{"compound": "BiTaS2Se2", "space_group": "Cm", "system": "+1.5% uniaxial strain along [010]", "method": "PBE+D3(BJ)", "atomic volume [A^3/atom]": 24.2}
{"compound": "monoclinic VCo2AsO7", "space_group": "Cm", "method": "PBE+U", "formation energy from the elements [eV per atom]": -1.79}
{"compound": "tetragonal barium titanate", "measured": "smallest direct gap 3.13 eV (tetragonal, single crystal, 298 K, from k^2 extrapolation, optical absorption edge)", "method": "LDA", "theoretical direct band gap [eV]": 2.096}
{"compound": "tetragonal ordered Sr0.5Ca0.5SnO3", "space_group": "I-42m", "method": "MACE-MPA-0 (machine-learned potential)", "remark": "without LO-TO splitting", "highest-frequency Γ mode without LO–TO splitting [cm^-1]": 726}
{"compound": "hexagonal Ag3GdSi2", "space_group": "P6/mmm", "method": "LDA", "maximum local spin moment [μ_B]": 6.971}
{"compound": "La2RuAlO6", "space_group": "Fm-3m", "method": "MACE-MPA-0 (machine-learned potential)", "remark": "without LO-TO splitting", "highest-frequency Γ mode without LO–TO splitting [cm^-1]": 712}
{"compound": "trigonal ordered Mg0.25Cd0.25Zn0.5O", "space_group": "P3m1", "system": "-1.5% biaxial strain in the (0001) plane", "method": "PET-OMAD-S (machine-learned potential)", "atomic volume [A^3/atom]": 12.6}
{"compound": "trigonal selenium", "space_group": "P3221", "system": "+2% uniaxial strain along [0001], other dimensions held", "method": "PBE+D3(BJ)", "average nearest-neighbour interatomic distance [Å]": 2.450, "minimum distance from Se to its nearest neighbors [Å]": 2.450, "longest Se–X distance (X = first-shell neighbor) [Å]": 2.450}